hybrid DFT (HSE06) predicts that aluminum substituting for gallium together with added fluorine near the amorphous Al<sub>2</sub>O<sub>3</sub>/amorphous InGaZnO<sub>4</sub> interface (2.2 Å into the amorphous InGaZnO4 from interface 1) (remark: one site in one model; this method missed its lab check) has an A<sub>iso</sub>(17O) of the atom with the highest spin population, q = 0 of -44.4 MHz.

hybrid DFT (HSE06) gives interstitial H near the a-SiO<sub>2</sub>/a-InGaZnO<sub>4</sub> interface in structure model 2 (5.0 Å into the amorphous SiO2 from interface 2, bonded to 1 O at charge +1, bonded to 1 Si at charge -1) (remark: one site in one model; this method missed its lab check) an A<sub>iso</sub>(17O) of the atom with the highest spin population, q = 0 of -40.3 MHz.